Compound & Symmetry & System & Theory & Remark & Result \\
\hline
ZnInGaO$_{4}$ (IGZO) & R3m, rhombohedral & Au$_{Zn}$ defect, ordered structure, +1 charge state & r²SCAN & - & distance from Au to O (the nearest O) 2.02 Å; stretching force constant between Au and O (the nearest O) 12.4 eV/Å²; distance from Au to O (the 2nd to 4th nearest O) 2.04 Å; stretching force constant between Au and O (the 2nd to 4th nearest O) 10.6 eV/Å²; distance from Au to O (the 5th nearest O) 2.52 Å; stretching force constant between Au and O (the 5th nearest O) 1.2 eV/Å² \\
a-SiO$_{2}$ slab with 4.1 surface OH per nm² & - & reaction Ru(tmm)(CO)3 → Ru(tmm)(CO)2* + CO (Ru(tmm)(CO)3 = tricarbonyl(trimethylenemethane)ruthenium) at a full inhibitor layer of (3-aminopropyl)triethoxysilane (bound by APTES + H* → SiC7H18NO2* + C2H6O; 1.4 per nm²), lateral cell area 1.45 nm², under 10 Pa of gas & transition-state theory on optB88-vdW//r²SCAN+rVV10 & not checked against measurements; from a constrained structure, not a true saddle; one patch of a glass that a learned potential made; other bonds change too; the slab has a lower form; with estimated vibrations & log10 of the net rate per site in s⁻¹, ignoring competing reactions (150 °C) -18.1; log10 of the net rate per site in s⁻¹, ignoring competing reactions (250 °C) -15.0; log10 of the net rate per site in s⁻¹, ignoring competing reactions (350 °C) -12.8 \\
a rearranged form of bare β-Ga2O3(010), after adsorbing 0.7 HF per nm² & - & 1.37 nm² cell & rev-vdW-DF2//r²SCAN+rVV10 & a rebuilt layer, which a real surface needn't reach & shift of the vacuum level from the unmodified surface (against the potential deep in the slab) -0.27 eV \\
Pca2₁ ZrO$_{2}$ with 3.12% Ba on cation sites, compensated by vacancies on 1.56% of O sites & - & (001) film with ε$_{xx}$ = ε$_{yy}$ = 0% in the film plane, one quasirandom Zr$_{31}$BaO$_{63}$ supercell, monodomain, index 1 for the long axis, index 3 for the polarization direction relative to fluorite & r²SCAN & not checked against measurements & elastic constant C44 83 GPa; elastic constant C55 76 GPa; elastic constant C66 108 GPa \\
the gas-phase ion-pair formation e⁻ + SOCl2 → SCl2⁺ + O⁻ + e⁻ & - & - & r²SCAN-D4//ωB97X-D3(BJ) & not checked against measurements & thermochemical threshold energy at 0 K 12.38 eV \\
diamond cubic Si & Fd-3m & In on Si's site next to interstitial C, charge 0, spin 1/2, about Cs symmetry, nucleus: Si with 4 Si at 2.33 to 2.36 Å, 3.16 Å from the atom with the most spin, mean of 2 alike & HSE06 & sensitive to the k-mesh & net spin on the atom (in its Voronoi cell) 0.036 electrons; net s spin on the atom (in its PAW sphere) 0.004 electrons; net p spin on the atom (in its PAW sphere) 0.013 electrons; net d spin on the atom (in its PAW sphere) 0.001 electrons \\
Ru(0001) with a quarter monolayer of atomic oxygen adsorbed at hcp hollows in a (2×2) arrangement & - & C atom (bonded to 3 H and C; one of 3 alike) of intact adsorbed NEt3, at a coverage of 0.99/nm² & RPBE ΔSCF on r²SCAN+rVV10 geometries & its lab check passed, but had no case like this; the hole is probably overscreened in this small cell & core-level C 1s binding energy (from the Fermi level, calibrated to one measured line) 285.11 eV \\
a-GaZnO (Ga:Zn = 2:1) & - & O atom (neighbours Ga at 1.84 Å (which has 4 O), Ga at 1.84 Å (3 O), Zn at 2.24 Å (6 O); 3.64 Å from the defect) at an O vacancy (charge +1; the missing O was bonded to 2 Ga and 1 Zn; nearest metals Zn at 1.9 Å, Ga at 2.1 Å, Ga at 2.3 Å, Ga at 3.5 Å and Zn at 3.8 Å) & HSE06 on r²SCAN geometries & not checked against measurements; a learned potential made the glass; this form is never the stable one in HSE06 & isotropic ¹⁷O hyperfine coupling -26.5 MHz; principal ¹⁷O hyperfine value (smallest in size) -14.5 MHz; principal ¹⁷O hyperfine value (middle in size) -15.2 MHz; principal ¹⁷O hyperfine value (largest in size) -49.8 MHz \\
GaP & F-43m & As on P's site at the Ga core of the Lomer edge dislocation, Burgers vector 1/2⟨110⟩, line along ⟨110⟩, glide plane (001), core structure: 5/7 ring, one defect per 15.4 Å of line & r²SCAN & the crystal between the cell's cores is strongly sheared & distance from As to its nearest atom (at the core, charge 0) 2.49 Å; Löwdin charge of As (at the core, charge 0) -0.07 e; distance of its best site from the core's centre (charge 0) 2.4 Å; excess Voronoi volume of its best site in the clean core (charge 0) 24.3 % \\
Pca2₁ ZrO$_{2}$ with 6.25% Lu on cation sites, compensated by vacancies on 1.56% of O sites & - & (111) film with ε$_{xx}$ = ε$_{yy}$ = -2% in the film plane, one quasirandom Zr$_{30}$Lu$_{2}$O$_{63}$ supercell, monodomain, index 1 for the long axis, index 3 for the polarization direction relative to fluorite & r²SCAN+rVV10 & - & clamped-ion piezoelectric constant e33 0.62 C/m²; internal-strain part of the piezoelectric constant e33 -2.57 C/m²; clamped-ion elastic constant C33 439 GPa \\
a-Al$_{2}$O$_{3}$ slab with 7.2 surface OH per nm² & - & Mo(C6H6)2 adsorbed on a full inhibitor layer of (dimethylamino)trimethylsilane (bound by SiMe3(NMe2) + H* → SiC3H9* + C2H7N; 2.7 per nm²), less one molecule per cell,, lateral cell area 1.11 nm², under 10 Pa of gas & transition-state theory on optB88-vdW//r²SCAN+rVV10 & not checked against measurements; a structure isn't fully relaxed; one patch of a glass that a learned potential made; the slab has a lower form; with estimated vibrations & log10 of the equilibrium fractional coverage by the intact molecule, ignoring reactions (250 °C) -2.0 \\
adsorbate-free Mo (110) facet & - & surface Mo atom (bonded to 10 Mo, and to N of the adsorbate; 0.1 Å above the adsorbate-free surface's top heavy atom; one of 3 alike) beside the adsorbed product of the step Hf(NMe2)4 → Hf(NMe2)3* + NMe2*, at a coverage of 0.89/nm² & r²SCAN on r²SCAN+rVV10 geometries & the product may have lower forms & Bader charge of Mo (ground state) 0.24 e; Bader charge of Mo (with the core hole, counting its charge) -0.20 e \\
Al(C2H5)(acac) adsorbed on Al-terminated RuAl(100) & - & acac: acetylacetonate & RPBE//rev-vdW-DF2 & the same calculation in rev-vdW-DF2 missed its lab check & formation energy (against Al(s), CH4(g), H2O(g) and H2(g)) 5.47 eV \\
amorphous InGaZnO_x (In/Ga/Zn molar ratio 3/1/2) & - & Zn atom (neighbours O at 1.93, 1.96, 1.96 and 2.01 Å; nearest metal In at 2.98 Å; 2.66 Å from the defect) at interstitial H (charge 0; as H on metal; nearest metals In at 2.4 Å, Zn at 2.7 Å, Zn at 2.8 Å, Zn at 3.0 Å and In at 3.1 Å) & LAK on r²SCAN geometries & a learned potential made the glass; the structure isn't a minimum in HSE06; the isotropic part lacks core polarization; this form is never the stable one in HSE06 & isotropic ⁶⁷Zn hyperfine coupling -6.7 MHz; principal ⁶⁷Zn hyperfine value (smallest in size) -5.9 MHz; principal ⁶⁷Zn hyperfine value (middle in size) -6.7 MHz; principal ⁶⁷Zn hyperfine value (largest in size) -7.4 MHz \\
aqueous-phase reaction SiH(GeH$_{3}$)$_{2}$-SiH$_{3}$ + HF$_{2}$⁻ (Si–Si cleavage, SiGe cluster model) & - & plus 3 explicit H2O, etchant conc. 1 M, proceeding associatively & PBE0-D3(BJ)/SMD//B3LYP-D4 & this method missed its lab check; the change with temperature is unreliable & log10 of the Eyring rate per bond in s⁻¹ (80 °C, 1 mol/L of etchant) -7.3 \\
amorphous HfO2 between Ru(0001) electrodes & - & O atom (bonded to 3 Hf at 2.04 to 2.23 Å; 5.2 Å into the amorphous HfO2 from the electrode's outer plane) in a stack & PBEsol ΔSCF on r²SCAN geometries & atoms' shifts narrowly missed their lab check; one small model of the interface; the stack has a lower, rebuilt form; the shift's zero is unsure by a few tenths of an eV & core-level O 1s binding-energy shift (relative to the mean line 3 to 5.5 Å from the metal in the amorphous HfO2) -0.29 eV; initial-state part of the O 1s shift (relative to the mean line 3 to 5.5 Å from the metal in the amorphous HfO2) -0.32 eV; final-state (screening) part of the O 1s shift (relative to the mean line 3 to 5.5 Å from the metal in the amorphous HfO2) 0.03 eV \\
free pair of neutral nickel and osmium atoms & - & sign convention: + for a positive Os end, state: lowest found & scalar-relativistic r²SCAN & - & dipole moment (1.4 Å apart) 0.45 D; dipole moment (1.5 Å apart) 0.42 D; dipole moment (1.6 Å apart) 0.07 D; dipole moment (1.8 Å apart) -0.56 D; dipole moment (2 Å apart) -0.96 D \\
gas-phase reaction [MgMe2]2 → 2 MgMe2 & - & - & a collision-limit estimate on ωB97M(2)//PBE0-D3(BJ) & not checked against measurements & log10 of an upper bound on the high-pressure rate constant in s⁻¹ (200 °C) 5.7; log10 of an upper bound on the high-pressure rate constant in s⁻¹ (300 °C) 7.5; log10 of an upper bound on the high-pressure rate constant in s⁻¹ (400 °C) 8.9 \\
amorphous Si3N4 with 4.3 NH2 and 4.3 NH per nm² & - & reaction N-H* + MoCl5 → N-MoCl4* + HCl at a full inhibitor layer of butylamine (bound by BuNH2 → C4H11N*; 1.7 per nm²), less one molecule per cell,, 1.16 nm² cell & r²SCAN+rVV10 & not checked against measurements; an unconfirmed saddle; its edge-sharing tetrahedra may be unusually reactive; one patch of a glass that a learned potential made; the slab has a lower form & transition-state energy (relative to the separated reactants) -1.55 eV; activation barrier (from the adsorbed state) 0.36 eV; shift of the transition-state energy by the inhibitor (inhibited less uninhibited surface, each at its best site) -0.55 eV \\
single Ta atom on freestanding 1H-MoS$_{2}$ monolayer with an S divacancy formed by removing the top and bottom S atoms of one column & - & - & HSE06+rVV10 on r²SCAN+rVV10 geometries & the same calculation in r2SCAN+rVV10 missed its lab check & binding energy (at its deepest site, against the free atom, positive if bound) 6.82 eV; energy relative to the free atom (at the transition state for passing through) -3.51 eV; energy relative to an adatom on the pristine sheet (at its deepest site) -3.90 eV; energy relative to an adatom on the pristine sheet (at the transition state for passing through) -0.59 eV \\
EtOH adsorbed on hydroxylated monoclinic HfO2(001), with 7.6 bridging OH per nm² & - & associative (non-dissociative) adsorption at 0.95 nm⁻² & RPA@PBEsol//r²SCAN+rVV10 & not checked against measurements & adsorption energy (negative if bound) -1.04 eV \\
AlCu & C2/m, monoclinic & (100) surface plane, outer planes as cut: Al/Cu/Cu/Al at depths of 0.0/0.9/1.0/1.9 Å, axes: 12.1 × 4.1 × 6.9 Å & r²SCAN+rVV10//rev-vdW-DF2 & not checked against measurements & work function 4.19 eV \\
gas-phase reaction Mo(acac)3 → Mo(acac)2(CH3) + CH3C(O)CHCO & - & acac: acetylacetonate & PBE0-D3(BJ) & not checked against measurements & reaction enthalpy at 298 K 307.9 kJ/mol; reaction entropy at 298 K and 1 bar 232 J/(mol K) \\
Cu adatom on W(110) & - & - & GGA-PBEsol & the same calculation in r2SCAN+rVV10 missed its lab check on barriers & hopping diffusion barrier in the easiest direction 0.328 eV \\
MoSi$_{2}$ (moly disilicide) & I4/mmm, tetragonal & C11b phase, sheared on the (110) plane in the [1$\bar{1}$1] direction with the other stresses relaxed, hydrostatic pressure fixed at 8 GPa, stress and strain measured from the hydrostatically loaded state & r²SCAN & - & distance between the Si-Si neighbours that the load stretches most (at 17.5% shear strain) 2.837 Å; distance between the Si-Si neighbours that the load stretches most (at 21% shear strain) 2.890 Å; distance between the Si-Si neighbours that the load stretches most (at 24.5% shear strain) 2.945 Å; distance between the Si-Si neighbours that the load stretches most (at 28% shear strain) 2.995 Å; distance between the Si-Si neighbours that the load stretches most (at 31.5% shear strain) 3.040 Å \\
amorphous InGaZnO_x (In/Ga/Zn molar ratio 1/3/2) & - & In atom (with a share of the trapped electrons; neighbours O at 2.23, 2.36 and 2.37 Å; nearest metal Ga at 3.01 Å; 3.85 Å from the defect) at interstitial H (charge -1; as a hydroxyl; nearest metals Ga at 2.4 Å, Ga at 2.5 Å, Ga at 2.5 Å, Ga at 2.7 Å and In at 3.3 Å) & r²SCAN & not checked against measurements; a learned potential made the glass; it may ionize in a larger cell; metals trap two of the electrons, and in HSE06 such forms are almost never as stable as charge +1; without the cell's charged background, about 0.2 eV higher per unit of positive charge; with the core hole its sign may differ & initial-state In 1s binding-energy shift (relative to its element's mean in the defect-free film) -0.03 eV; initial-state In 1s binding-energy shift (relative to the same atom without the defect) -0.66 eV \\
InGaZnO$_{4}$ in the R3m structure with 2.78% Se occupancy of the O positions (dopant density 1.4×10²¹ cm⁻³) & - & crystal with Ga and Zn in separate layers, periodic array of neutral dopants, site beside 1 Ga and 3 Zn, at the undoped r2SCAN lattice, site symmetry m, no spin-orbit coupling & r²SCAN & not checked against measurements; another form is close in energy, and other methods may prefer it; the valence band edge is ill-defined & shift on doping of the lowest level into which the valence band edge splits -0.259 eV; spectral weight of the lowest level into which the valence band edge splits 48 %; shift on doping of the second-lowest level into which the valence band edge splits 0.501 eV; spectral weight of the second-lowest level into which the valence band edge splits 36 % \\
CaIr3Si7 & R-3c & - & r²SCAN & - & lattice constant a (hexagonal axes) 7.603 Å; lattice constant c (hexagonal axes) 19.997 Å \\
MgF$_{2}$(110) & - & ligand transfer F* + SiCl2(CH3)2 → Cl* + SiFCl(CH3)2, which hands Cl to a top Mg atom (originally bonded to 5 F), periodic surface cell, 1.58 nm² in area & HSE06-D3(BJ)//r²SCAN+rVV10 & r2SCAN+rVV10 missed its lab check on barriers & activation barrier (from the adsorbed state) 0.92 eV; transition-state energy (relative to the separated reactants) -0.18 eV; reverse barrier (from the adsorbed products) 0.81 eV \\
[In(H$_{2}$O)$_{6}$]³⁺(aq) + C$_{7}$H$_{3}$NO$_{4}$²⁻(aq) ⇌ [In(C$_{7}$H$_{3}$NO$_{4}$)(H$_{2}$O)$_{4}$]⁺(aq) + 2 H$_{2}$O & - & ligand, in any protonation state: dipicolinate & ωB97M-V/SMD//B3LYP-D4 with 12 explicit outer waters & this method missed its lab check; the method's mean absolute error on like measurements is 1.8 log units; a structure keeps a stray imaginary mode & log10 of the binding constant at 25 °C 16.3; standard Gibbs energy of reaction at 25 °C -93.2 kJ/mol \\
van der Waals stack of two oppositely oriented SnS$_{2}$ monolayers in the AbC AcB arrangement & - & -4% in-plane biaxial strain, sites labeled bottom to top, uppercase for anions and lowercase for cations & r²SCAN+rVV10 & not checked against measurements & valence band maximum relative to the vacuum above (at 0.23 of the way from Γ to M) -6.704 eV; share of the valence band maximum on layer 1 from the bottom 50 %; share of the valence band maximum on layer 2 from the bottom 50 %; conduction band minimum relative to the vacuum above (at M) -5.018 eV; share of the conduction band minimum on layer 1 from the bottom 42 %; share of the conduction band minimum on layer 2 from the bottom 58 % \\
reaction 1/2 [RhCl(PF3)2]2(g) + 1/2 chd(g) → Rh(s) + 1/2 C6H6(g) + 2 PF3(g) + HCl(g) & - & chd: 1,3-cyclohexadiene & ωB97M-V with measured sublimation enthalpies & this method missed its lab check & reaction enthalpy at 298 K 0.45 eV \\